InZn$_6$La$_2$ [P$\bar{3}$m1]; r²SCAN; average Bader volume of La 23.6 Å3; average Bader volume of Zn 18.5 Å3; average Bader volume of In 25.5 Å3
In$_2$KRbCl$_8$ [I$\bar{4}$]; r²SCAN+rVV10; average Bader volume of Rb 26.5 Å3; average Bader volume of K 21.1 Å3; average Bader volume of In 16.1 Å3; average Bader volume of Cl 34.1 Å3
Cu2ZnSnTe2Se2 [C2]; r²SCAN+rVV10; average Bader volume of Cu 16.0 Å3; average Bader volume of Zn 15.9 Å3; average Bader volume of Sn 23.9 Å3; average Bader volume of Te 36.1 Å3; average Bader volume of Se 29.5 Å3
ordered Mg$_{1.5}$Zn$_{3.5}$Cu [R$\bar{3}$m]; r²SCAN; average Bader volume of Mg 6.7 Å3; average Bader volume of Cu 16.6 Å3; average Bader volume of Zn 18.7 Å3
PtAuGa4 [P4/mmm]; r²SCAN; average Bader volume of Pt 23.9 Å3; average Bader volume of Au 24.6 Å3; average Bader volume of Ga 15.0 Å3
LuBr2Cl [C2/m]; r²SCAN+rVV10; average Bader volume of Lu 13.7 Å3; average Bader volume of Br 38.4 Å3; average Bader volume of Cl 33.3 Å3
PtZnGa2 [Cmcm]; r²SCAN; average Bader volume of Pt 21.6 Å3; average Bader volume of Zn 13.6 Å3; average Bader volume of Ga 14.7 Å3
Ni$_5$BaSb$_3$ [Cmcm]; r²SCAN; average Bader volume of Ba 25.5 Å3; average Bader volume of Ni 14.2 Å3; average Bader volume of Sb 22.8 Å3
Os$_2$NiBa$_4$O$_{12}$ [R$\bar{3}$m]; r²SCAN+U; average Bader volume of Ba 21.2 Å3; average Bader volume of Ni 8.8 Å3; average Bader volume of Os 9.3 Å3; average Bader volume of O 12.2 Å3
BiMg$_3$Sb [P2$_1$/m]; r²SCAN+rVV10; average Bader volume of Mg 8.2 Å3; average Bader volume of Bi 63.9 Å3; average Bader volume of Sb 59.3 Å3
Pa$_2$RaN$_4$ [Fd$\bar{3}$m]; r²SCAN; average Bader volume of Ra 31.6 Å3; average Bader volume of Pa 17.9 Å3; average Bader volume of N 16.8 Å3
AlNi$_2$Y [R$\bar{3}$m]; r²SCAN; average Bader volume of Y 15.8 Å3; average Bader volume of Ni 20.8 Å3; average Bader volume of Al 9.4 Å3
RhN$_3$H$_9$Cl$_3$ [P2$_1$/m]; r²SCAN+rVV10; average Bader volume of Rh 12.9 Å3; average Bader volume of N 13.3 Å3; average Bader volume of H 3.3 Å3; average Bader volume of Cl 29.1 Å3
In2SiSeS2 [P-1]; r²SCAN+rVV10; average Bader volume of In 28.3 Å3; average Bader volume of Si 6.4 Å3; average Bader volume of Se 34.2 Å3; average Bader volume of S 28.9 Å3
Cu$_5$Zr [P6/mmm]; r²SCAN; average Bader volume of Zr 15.1 Å3; average Bader volume of Cu 13.3 Å3
ThCs$_2$Br$_4$F$_2$ [C2/m]; r²SCAN+rVV10; average Bader volume of Cs 38.4 Å3; average Bader volume of Th 20.4 Å3; average Bader volume of Br 40.8 Å3; average Bader volume of F 19.6 Å3
C$_{20}$H$_{10}$ClN$_5$OS [P$\bar{1}$]; r²SCAN+rVV10; average Bader volume of C 9.8 Å3; average Bader volume of H 5.4 Å3; average Bader volume of O 17.2 Å3; average Bader volume of N 17.5 Å3; average Bader volume of S 22.9 Å3; average Bader volume of Cl 30.2 Å3
Al$_5$IrHf [P4/mmm]; r²SCAN; average Bader volume of Hf 16.5 Å3; average Bader volume of Ir 39.3 Å3; average Bader volume of Al 12.4 Å3
Ir$_2$BaGeAs [I4mm]; r²SCAN; average Bader volume of Ba 26.5 Å3; average Bader volume of Ir 20.9 Å3; average Bader volume of Ge 19.9 Å3; average Bader volume of As 20.4 Å3
CoHoC [P4$_2$/mmc]; r²SCAN; average Bader volume of Ho 15.0 Å3; average Bader volume of Co 16.5 Å3; average Bader volume of C 13.3 Å3
MgCrV(PO4)2(OH)2 [P-1]; r²SCAN+U; average Bader volume of Mg 4.6 Å3; average Bader volume of Cr 7.7 Å3; average Bader volume of V 8.1 Å3; average Bader volume of H 1.8 Å3; average Bader volume of P 2.7 Å3; average Bader volume of O 14.6 Å3
BaIrP [Cmce]; r²SCAN; average Bader volume of Ba 27.2 Å3; average Bader volume of Ir 25.9 Å3; average Bader volume of P 21.2 Å3
Gd$_2$B$_5$ [P2$_1$/c]; r²SCAN; average Bader volume of Gd 18.6 Å3; average Bader volume of B 10.5 Å3
Ti$_6$C$_4$Sb [Cmcm]; r²SCAN; average Bader volume of Ti 9.4 Å3; average Bader volume of C 13.6 Å3; average Bader volume of Sb 26.9 Å3
CdZr$_2$ [I4/mmm]; r²SCAN; average Bader volume of Zr 20.5 Å3; average Bader volume of Cd 25.4 Å3
CaSrRb$_2$Br$_6$ [P2$_1$/c]; r²SCAN+rVV10; average Bader volume of Rb 29.3 Å3; average Bader volume of Sr 19.1 Å3; average Bader volume of Ca 13.6 Å3; average Bader volume of Br 44.0 Å3
Cu$_4$PtSi [C2/m]; r²SCAN; average Bader volume of Pt 18.2 Å3; average Bader volume of Cu 10.9 Å3; average Bader volume of Si 11.8 Å3
Sc$_3$P$_2$S [Immm]; r²SCAN; average Bader volume of Sc 10.5 Å3; average Bader volume of P 26.9 Å3; average Bader volume of S 25.1 Å3
Zn$_5$Ag$_4$Hf [P4/mmm]; r²SCAN; average Bader volume of Hf 16.6 Å3; average Bader volume of Ag 17.9 Å3; average Bader volume of Zn 14.3 Å3
CaCe2PN5 [I4/mcm]; r²SCAN; average Bader volume of Ca 12.4 Å3; average Bader volume of Ce 15.6 Å3; average Bader volume of P 3.6 Å3; average Bader volume of N 14.0 Å3
orthorhombic DyIr2B2 [Fddd, No. 70]; r²SCAN; average Bader volume of Dy 15.9 Å3; average Bader volume of Ir 19.8 Å3; average Bader volume of B 8.5 Å3
ordered CaGa$_{1.5}$Al$_{0.5}$ [Cm]; r²SCAN; average Bader volume of Ca 14.6 Å3; average Bader volume of Ga 26.9 Å3; average Bader volume of Al 17.7 Å3